Simulation summary

formula	space group	method	remark	result
YSbSe3	P2_1/m	hybrid DFT (HSE06)	-	calculated least direct gap 1.82 eV; calculated band gap with spin-orbit coupling 1.32 eV
PrEuRuH6	F-43m	DFT (r2SCAN)	4f moments left out; the magnetic order is undecided	net moment 0.8 μB/atom
GdTeBr	Pmmn	DFT (r2SCAN)	-	calculated band gap 1.7 eV
PdCr7N16	P-6m2	DFT (r2SCAN)	-	bulk modulus 162 GPa